DFT (r2SCAN) predicts that intermetallic TiTa2Nb (space group Fm-3m, #225) has a distance between the nearest tantalum and niobium atoms of 2.85 angstrom and a distance between the nearest titanium and tantalum atoms of 2.85 angstrom.

DFT (r2SCAN) predicts that alpha-AgSbS2 (space group C2/c, #15) has a 46 component of the elastic stiffness tensor in Voigt notation of -2.1 GPa.

r²SCAN+rVV10 predicts that PuP2S6 (space group P42/m, #84) has a bulk-to-shear modulus ratio of 1.97, a compressional wave velocity of 3.29 km/s, a transverse speed of sound of 1.81 km/s, an average speed of sound of 2.02 km/s, a θ_Debye of 205 K and a lower limit of lattice thermal conductivity of 0.45 W m⁻¹ K⁻¹.

DFT (r2SCAN) gives UPu2S6 (space group Immm) a Bader partial charge averaged over U sites of 2.19 e, a Bader partial charge averaged over Pu sites of 1.97 e and a Bader partial charge averaged over S sites of -1.02 e.